{"formula": "c-boron nitride", "case": "point defect Mg_B, charge +1, spin 1, about C3v symmetry, nucleus: B with 4 N at 1.53 to 1.57 Å, 1.53 Å from the atom with the most spin, mean of 6 alike", "xc": "r2SCAN on HSE06 geometries", "remark": "probably depends on the cell's size; in a test radical the isotropic part was over 25% off the all-electron value", "¹¹B Fermi contact term A_iso [MHz]": -6.38, "¹¹B anisotropic hyperfine constant b (A∥ = a + 2b) [MHz]": 0.56}